Computed values

DD-RSH-CAM gives a Ru_Y center in rhombohedral YOF (remark: less sure for a partly filled d or f shell; the host's gap may be too wide) a transition level ε(3+/2+) measured from the VBM of 1.97 eV, a transition level ε(3+/2+) measured down from the CBM of 6.55 eV, a transition level ε(2+/+) measured from the VBM of 2.95 eV, a transition level ε(2+/+) measured down from the CBM of 5.58 eV, a transition level ε(+/0) measured from the VBM of 3.57 eV and a transition level ε(+/0) measured down from the CBM of 4.96 eV.
r2SCAN+rVV10 predicts that interstitial vanadium inside the layer in free-standing monolayer 2H-WS2 (remark: the same atoms are lower as another defect; such values missed their lab check) has a transition level ε(+/0) measured from the VBM of 0.20 eV, a transition level ε(+/0) measured down from the CBM of 1.78 eV, a vacuum-aligned ε(+1/0) of -5.76 eV, a transition level ε(0/-) measured from the VBM of 1.15 eV, a transition level ε(0/-) measured down from the CBM of 0.83 eV and a vacuum-aligned ε(0/-1) of -4.81 eV.
DFT (r2SCAN) predicts that Rh on Ga's site in wurtzite GaN in P63mc (net spin 1 μB at charge +1 and 2 μB at charge 0) (remark: this method missed its lab check) has a transition level ε(+/0) measured from the VBM of 1.08 eV and a transition level ε(+/0) measured down from the CBM of 1.29 eV.
hybrid DFT (HSE06) predicts that a S_O center in cassiterite (SnO2) (remark: the host's gap may be too narrow) has a transition level ε(4+/0) measured from the VBM of 1.33 eV and a transition level ε(4+/0) measured down from the CBM of 1.53 eV.
dielectric-dependent range-separated hybrid r2SCAN gives the S-vacancy defect in suspended monolayer GeS with the puckered, black-phosphorus-like structure (remark: the defect holds the carrier little better than the perfect sheet does; an unsure charge correction; a charge is only barely stable; such values missed their lab check) a transition level ε(-/2-) measured from the VBM of 3.15 eV, a transition level ε(-/2-) measured down from the CBM of 0.31 eV and a vacuum-aligned ε(-1/-2) of -3.00 eV.
G0W0@r2SCAN + r2SCAN relaxation energies predicts that a Be_Zr center in monoclinic ZrO2 in P21/c, No. 14 (remark: the host's gap may be too narrow; the carriers probably lie mostly on the host's atoms; not converged with the cell's size; not checked against measurements) has a transition level ε(2+/+) measured from the VBM of 1.07 eV.
DFT (r2SCAN) gives vanadium at the Hf position in monoclinic HfO2 (net spin moment: 2 μB for charge -1, 3 μB for charge -2) (remark: this method missed its lab check) a transition level ε(-/2-) measured from the VBM of 3.93 eV and a transition level ε(-/2-) measured down from the CBM of 0.66 eV.
HSE06 + a hydrogenic model with r2SCAN's band mass predicts that a Si_Sb center in InSb (remark: an unsure finite-size correction; spin-orbit coupling matters here, and is left out; this method missed its lab check) has a transition level ε(0/-) measured from the VBM of 0.02 eV and a transition level ε(0/-) measured down from the CBM of 0.35 eV.
DFT (r2SCAN) gives oxygen interstitial defect in amorphous In-Ga-Zn oxide of metal composition In:Ga:Zn = 3:2:1 (site relaxing to a peroxide at q = 0, d(O–In) = 2.13, 2.27 Å on the first O and 2.23, 2.25, 2.34 Å on the second) (remark: a learned potential made the glass; not checked against measurements, and a related check on crystals missed; one site in one model) a transition level ε(0/2-) measured from the VBM of 0.53 eV.
DD-RSH-CAM gives a Te_As center in CuAu-ordered Ga0.5Al0.5As in P-4m2, No. 115 (chemically ordered alloy) (remark: a charge may not be stable; this method missed its lab check) a transition level ε(+/-) measured from the VBM of 2.01 eV and a transition level ε(+/-) measured down from the CBM of 0.02 eV.
rev-vdW-DF2 predicts that W on Hf's site in free-standing monolayer 1T-HfS2 (remark: such values missed their lab check) has a transition level ε(2+/+) measured from the VBM of -0.02 eV, a transition level ε(2+/+) measured down from the CBM of 1.24 eV, a vacuum-aligned ε(+2/+1) of -6.54 eV, a transition level ε(+/0) measured from the VBM of 0.44 eV, a transition level ε(+/0) measured down from the CBM of 0.79 eV and a vacuum-aligned ε(+1/0) of -6.08 eV.
DD-RSH-CAM gives a Pb_Hf center in ordered Hf0.5Zr0.5O2 in P-1, No. 2 (chemically ordered alloy) (remark: spin-orbit coupling matters here, and is left out) a transition level ε(0/2-) measured from the VBM of 3.83 eV and a transition level ε(0/2-) measured down from the CBM of 2.69 eV.
dielectric-dependent range-separated hybrid r2SCAN gives F on S's site in free-standing monolayer 1T-SnS2 (remark: such values missed their lab check) a transition level ε(0/-) measured from the VBM of 2.97 eV, a transition level ε(0/-) measured down from the CBM of 0.61 eV and a vacuum-aligned ε(0/-1) of -5.05 eV.
hybrid DFT (HSE06) predicts that a Zr_Si center in beta-Si3N4 in P63/m, No. 176 (energetically preferred configuration in each charge state) (remark: not checked against measurements) has a transition level ε(0/-) measured from the VBM of 4.48 eV, a rate of change with pressure of ET − EV for the (0/-1) level of 10 meV/GPa and a ∂(E_CBM − ε(0/-1))/∂P of 3 meV/GPa.
r2SCAN+rVV10 predicts that substitutional tantalum on the tungsten sublattice of an unsupported 2H-WSe2 monolayer at 2% tensile biaxial strain (remark: such values missed their lab check) has a transition level ε(0/-) measured from the VBM of 0.46 eV, a transition level ε(0/-) measured down from the CBM of 0.99 eV and a vacuum-aligned ε(0/-1) of -4.97 eV.
hybrid DFT (HSE06) gives an Er_La center in hexagonal La2O3 (remark: r2SCAN misplaces the host's 4f levels; the host's gap may be too narrow; the carriers may be the host's own) a transition level ε(0/-) measured from the VBM of 4.96 eV and a transition level ε(0/-) measured down from the CBM of 0.32 eV.
hybrid DFT (HSE06) predicts that (O2)_Se defect in isolated 1L 1T-ZrSe2 (remark: a shallow level, mostly set by the cell's size; depends on the cell's size; one charge is never the lowest in HSE06 (negative U); such values missed their lab check) has a transition level ε(-/2-) measured from the VBM of 0.43 eV, a transition level ε(-/2-) measured down from the CBM of 0.78 eV and a vacuum-aligned ε(-1/-2) of -5.75 eV.
G0W0@r2SCAN + r2SCAN relaxation energies predicts that a C_i center in cubic SrTiO3 (remark: the perfect host is probably unstable at 0 K; a lower state may be missing; a charge may not be stable; the host's gap is unsure; not converged with the cell's size; not checked against measurements) has a transition level ε(-/2-) measured from the VBM of 3.21 eV.
DD-RSH-CAM predicts that a Cr_Ga center in ordered Ga0.125Al0.875N in Cm, No. 8 (chemically ordered alloy) (remark: less sure for a partly filled d or f shell; a charge may not be stable; this method missed its lab check) has a transition level ε(-/2-) measured from the VBM of 5.95 eV and a transition level ε(-/2-) measured down from the CBM of 0.04 eV.
DD-PBE0 on r2SCAN geometries predicts that interstitial Sn in amorphous Si3N4 (cell average, taking the minimum-energy configuration from each cell) (remark: not checked against measurements; a learned potential made the glass; the guest binds to a flaw of the glass in some cells; charge or spin leaves the guest in some cells; an electronic state is unsure; this method may prefer other sites; a charge between them is left out, as it didn't stay on the guest) has a transition level ε(4+/2+) measured from the VBM of 0.45 eV.
r2SCAN+rVV10 on r2SCAN geometries predicts that interstitial In in amorphous Al2O3 (cell average, taking the minimum-energy configuration from each cell) (remark: not checked against measurements; a learned potential made the glass) has a transition level ε(3+/+) measured from the VBM of 1.75 eV and a transition level ε(+/0) measured from the VBM of 3.63 eV.
DD-r2SCAN predicts that a Rh_Si center in 3C-SiC (energetically preferred configuration in each charge state) (remark: not checked against measurements) has a transition level ε(+/0) measured from the VBM of 1.84 eV, a rate of change with pressure of ET − EV for the (+1/0) level of 6 meV/GPa and a ∂(E_CBM − ε(+1/0))/∂P of -8 meV/GPa.
hybrid DFT (HSE06) gives N on Si's site in free-standing monolayer MoSi2N4 (remark: such values missed their lab check) a transition level ε(0/-) measured from the VBM of 1.11 eV, a transition level ε(0/-) measured down from the CBM of 1.17 eV and a vacuum-aligned ε(0/-1) of -4.69 eV.
hybrid DFT (HSE06) predicts that a Cr_i center in rhombohedral BaTiO3 (remark: a lower state may be missing; less sure for a partly filled d or f shell; the host's gap is unsure; this method missed its lab check) has a transition level ε(5+/3+) measured from the VBM of 0.69 eV, a transition level ε(5+/3+) measured down from the CBM of 3.60 eV, a transition level ε(3+/2+) measured from the VBM of 1.77 eV and a transition level ε(3+/2+) measured down from the CBM of 2.52 eV.